First-principles data

Crystal	Symmetry	System	Theory	Remark	Result	lab value
CdAs2	I4122	-1.6% biaxial strain in the (100) plane	HLE17	doubtful	hole effective mass (harmonic mean over directions) 0.290 m_e	unstrained CdAs2 (tetragonal, I4122): hole mass 0.094 m_e (single crystal, longitudinal, cyclotron resonance)
monoclinic AlVNb₂O₈	No. 8	AFM, alternating (010) planes	DFT-PBEsol	-	maximum local spin moment 1.645 μ_B; energy relative to the solution obtained from ferromagnetic initial spins 7.21 meV per V atom	-
orthorhombic zinc metavanadate (ZnV₂O₆)	No. 38	-	OFR2	-	effective mass of electrons 1.65 m_e	-
rhombohedral BaRa₂Sc₃Si₃H₃	No. 146	-	hybrid DFT (HSE06)	-	computed lowest direct bandgap 1.658 eV	-
tetragonal MgAg₂ZrSe₄	No. 82	-	DFT-PBEsol	without LO-TO splitting	highest Γ-point phonon frequency 271 cm⁻¹	-
tetragonal InGa₂	No. 139	ε_biax = +3% in the (001) plane, all other strains zero	r2SCAN+SOC	-	near-Fermi-level density of states (DOS, window half-width ≈ 0.2 eV) 0.416 states/eV per atom; mean carrier speed at the Fermi energy 13.59 10⁵ m/s	-
hexagonal SrHSeBr	No. 186	-	AM05	without LO-TO splitting	highest Γ-point phonon frequency 2348 cm⁻¹	-
monoclinic Ca₃MgW₄O₁₆	No. 5	-	DFT-PBEsol	-	volume 12.4 A^3/atom	-
orthorhombic IrCo₆Ti₅	No. 65	-	DFT (r2SCAN)	-	computed band gap Eg 0.00 eV	-
monoclinic BF₂	No. 14	under an applied pressure of 1 GPa	HSE06+D3	-	computed band gap Eg 6.80 eV	-
hexagonal Zr₂FeIn₃	No. 194	-	DFT (r2SCAN)	not the ground state	near-Fermi-level density of states (DOS, window half-width ≈ 0.4 eV) 0.582 states/eV per atom; spin polarization near the Fermi level -37.49 %	-
orthorhombic ScTi₂As	No. 63	-	hybrid DFT (HSE06)	-	formation enthalpy -0.78 eV per atom	-